trigonal MgMn5S3Se3 (P3m1) (+1.5% biaxial strain in the (10-10) plane) was studied in MACE-MPA-0 (machine-learned potential), where its volume equals 25.1 A^3/atom. Within PET-OMat-S (machine-learned potential), monoclinic Co3Al5 (Pm) (-2% biaxial strain in the (001) plane) is found to have a volume of 12.6 A^3/atom. trigonal ordered ZnS0.5Se0.5 (P3m1) was studied in Stillinger-Weber (force field), where its volume equals 21.3 A^3/atom. Within BLYP, rhombohedral CrMnTe2 (R3m) is found to have a volume of 33.6 A^3/atom. Within SevenNet-l3i5 (machine-learned potential), triclinic scandium tantalate (P-1) (+1.5% uniaxial strain along [100]) is found to have a volume of 11.3 A^3/atom. Within optB88-vdW, orthorhombic ordered Sn0.5Ge0.5O (Cmc2_1) is found to have a volume of 17.0 A^3/atom. ScGa3O6 (Cm) was studied in MACE-MPA-0 (machine-learned potential), where its volume equals 10.9 A^3/atom. cubic NiFe3N (Pm-3m) was studied in DFT (PBEsol), where its volume equals 10.4 A^3/atom.